DFT results

At the BLYP level, ordered Ca₀.₅Sr₀.₅ZrO₃ in P4/mmm, #123 (at 3 gigapascals) (remark: doubtful) shows a directionally averaged hole effective mass (harmonic mean) of 1.268 m_e.
At the GGA-PBEsol level, ordered HfSn₀.₅Ge₀.₅O₄ in P2/m, #10 shows a directionally averaged hole effective mass (harmonic mean) of 1.735 m_e, an arithmetic mean of the Voigt and Reuss shear moduli of 103.8 GPa, a polycrystalline Young's modulus (Hill) of 268.5 GPa, a Poisson's ratio ν_H in the Hill approximation of 0.293 and a v_L (polycrystal) of 6.638 km s⁻¹.
At the GGA-PBE level, Pt2GeSi in P4/mmm (remark: doubtful) shows a c-axis lattice parameter of 7.035 Å.
According to DFT-LDA, Os2P2NCl in Pc (-2.25% uniaxial strain along [010]) has a distance from chlorine to the furthest atom in its first coordination sphere of 2.336 Å and an average transverse strain of 0.494 %.
According to GGA-PBEsol, NbW₃C₂N₂ in Pmm2, #25 (under biaxial strain of -1% in the (001) plane) has a volume of 10.2 A^3/atom.
According to GGA-PBEsol, CaLaScO4 in I4mm has a density ρ of 4.746 g/cm^3, an avg. NN distance r_NN of 2.022 Å, an a of 4.153 Å, a c-axis lattice parameter of 11.68 Å and an average of the 5 shortest interatomic distances from the Ca site of 2.149 Å.
According to r²SCAN, NbTi₃Si₂Ge₂ in Pmmm, #47 (uniaxial strain ε = -1% along [001]) has a distance from titanium to the furthest atom in its first coordination sphere of 2.974 Å and an average transverse strain of 0.413 %.
According to revTPSS, TiTaNiAl₉ in Fmm2, #42 has a density of states within about 0.4 eV of the Fermi energy of 0.482 states/eV per atom.
At the r²SCAN level, Zr₄MoC₅ in R-3m, #166 shows an a of 3.278 Å, a c-axis lattice parameter of 40.13 Å, a density ρ of 6.947 g/cm^3, an avg. NN distance r_NN of 2.305 Å, a shortest bond length from Mo to its first coordination sphere of 2.238 Å and a distance from molybdenum to the furthest atom in its first coordination sphere of 2.238 Å.
According to PBEsol+D3(BJ), GaBP2 in R3m (+1.6% biaxial strain in the (0001) plane) has an electron effective mass of 0.32 m_e.
According to rVV10, ordered NbS₀.₅Se₁.₅ in P3m1, #156 has a computed VBM–CBM gap of 0.00 eV.
According to revPBE, Ga6P5As in P3m1 (+1% biaxial strain in the (0001) plane) has an elastic strain energy of 2.154 meV atom⁻¹ and a ⟨σ_∥⟩ (tension positive) of 1.539 GPa.